Q: What does HSE06 give for BiFe2ScO6 in R3?
A: The largest unsigned sphere-projected magnetic moment among iron sites is 3.98 μB.

Task: estimate the HSE06 result for Na2BiAuCl6 in #1.
Answer: calculated band gap 4.3 eV

Q: What does r²SCAN+U+rVV10 shifted to the HSE06 gap give for NaTl3VCl6 in #166?
A: The refractive index at 589 nm (E ⊥ c) is 1.97 and the n (E ∥ c, λ = 589 nm) is 1.89.

Q: What does HSE06 give for La4ReBr5 in #12?
A: The calculated band gap is 0.0 eV.

Task: estimate the r2SCAN result for CaAg4F7 in P-1.
Answer: N(EF) 0.087 per eV per atom

Task: estimate the r²SCAN+rVV10 result for BaAu4Bi4 in P42/nmc.
Answer: mean atomic volume 28 Å^3/atom

Task: estimate the r²SCAN+rVV10 result for K2CuBr3 in #62.
Answer: effective mass of holes in the b direction 1.9 mₑ, m*h,a 33 mₑ and mh* along c 36 mₑ

Q: What does r²SCAN with spin–orbit coupling give for NaCa2ScCl8 in #10?
A: The spin-orbit-induced spin splitting in the valence band is 0.00 meV, the linear-in-k valence-band spin-splitting parameter is 0.00 eV Å, the magnitude of the conduction-band spin splitting is 0.00 meV and the conduction-band spin-splitting coefficient α is 0.00 eV Å.

Q: What does r²SCAN+U give for Ho5V2O12 in #2?
A: The mean atomic volume is 12 Å^3/atom.

Q: What does r²SCAN+U give for ZnCrRhO4 in #74?
A: The formation energy relative to the convex hull is 0.0 meV per atom and the density is 6.33 g/cc.

Q: What does r²SCAN+U give for BaSr7MnTi7O24 in #160?
A: The electron density-of-states effective mass is 4.7 mₑ, the effective density of states at the conduction band edge at 300 K is 2.6e+20 per cm³, the energy separation to the next conduction band of the same spin is 0.00 eV, the hole eff. mass is 1.9 mₑ, the hole density-of-states effective mass is 5.3 mₑ and the effective density of states at the valence band edge at 300 K is 3.1e+20 per cm³.

Q: What does r2SCAN give for ThOs2Si2 in #139?
A: The absorption cross section per particle volume (C_abs/V) for a small sphere immersed in water, 400 to 700 nm is 11 μm²/μm³ and the absorption cross section per particle volume (C_abs/V) for a small sphere immersed in water, 700 to 1350 nm is 8.6 μm²/μm³.